Calculations on CoSeS in P3m1 with LDA (VWN) yield a density of states within about 0.2 eV of the Fermi level of 0.676 states/eV per atom and a mean Fermi velocity of 3.762 10⁵ m/s. With DFT-PBEsol, we obtain for In at the Pt position in Pt₂Al₃ in P3̄m1 (3.57% In) a density of states within about 0.4 eV of the Fermi level of 0.169 states/eV per atom. With SevenNet-0 (machine-learned potential), we obtain for the (112̄0) surface plane of La₂ZnPtO₆ in R3̄ (11.4 Å film) a surface energy of 0.84 J/m2. Calculations on the (100) surface plane of CoGe₂ in C2/m (7.2 Å film) with DFT-r2SCAN yield a mean distance to the nearest neighbour of 2.391 Å, a distance between the film's outermost nuclei of 5.390 Å and a shortest distance between two atoms of 2.349 Å.